According to r²SCAN on r²SCAN+rVV10 geometries, a surface O atom (bonded to Si; accepting 2 H bonds from O; 0.4 Å below the adsorbate-free surface's top heavy atom) beside reacted 1,3-dimethylimidazol-2-ylidene (turned into C5H9N2 (with H from the slab, with no bond to the surface)) on α-cristobalite SiO2(101) surface with 4.9 single silanol groups per nm² (adsorbed at an areal density of 0.61/nm²) (remark: other products may be lower) has a Q_Bader of O (ground state) of -1.55 e and an O Bader charge (core-hole state, incl. hole charge) of -0.87 e. According to r²SCAN, a complex of a carbon substitutional on oxygen and a carbon substitutional on aluminum (C_O–C_Al) in α-Al2O3 (net charge -1 e) has a q_Bader(O) averaged over 2 atoms 3.2 Å from the defect center of -1.67 e, a Bader effective charge of an individual O atom at a distance of 3.3 Å from the defect center of -1.64 e, a Bader effective charge of an individual O atom at a distance of 3.4 Å from the defect center of -1.68 e and a Bader effective charge of an individual Al atom at a distance of 3.4 Å from the defect center of 2.52 e.